monoclinic ClINi in C2/m | r²SCAN+U+rVV10 | net magnetic moment 0.00 μB per atom
orthorhombic Co2LaY in Amm2 | DFT-r2SCAN | net magnetic moment 0.00 μB per atom
triclinic PdS6V3 in P-1 | DFT-r2SCAN | net magnetic moment 0.00 μB per atom
PtNb8Se20 in C2/m | r²SCAN+rVV10 | net magnetic moment 0.00 μB per atom
tetragonal AsBa2Eu2OSb in I4mm | r²SCAN+rVV10 | net magnetic moment 2.00 μB per atom
Zn2NiTeO6 in C2/c | r²SCAN+U | net magnetic moment 0.20 μB per atom
rhombohedral Al12Eu2Mn5 in R-3m | DFT-r2SCAN | net magnetic moment 1.15 μB per atom
MnS2 in P21/m | r²SCAN+rVV10 | net magnetic moment 0.00 μB per atom
monoclinic K3PaTe6U2 in C2/m | r²SCAN+rVV10 | net magnetic moment 0.00 μB per atom
trigonal sodium hexachloromolybdate(III) in P-31c | r²SCAN+U+rVV10 | net magnetic moment 0.30 μB per atom
triclinic Cu7Mn11O24 in P1 | r²SCAN+U | net magnetic moment 0.86 μB per atom
triclinic C7H7Cl2CuNO in P-1 | r²SCAN+rVV10 | net magnetic moment 0.05 μB per atom
monoclinic CsF6MoRb2 in P2_1/c | r²SCAN+U | net magnetic moment 0.30 μB per atom
rhombohedral Mn4S8Zn in R-3m | DFT-r2SCAN | net magnetic moment 0.33 μB per atom
Fe3Ni in I4/mmm | DFT-r2SCAN | net magnetic moment 2.30 μB per atom
monoclinic Co5Y8 in P2_1/c | DFT-r2SCAN | net magnetic moment 0.00 μB per atom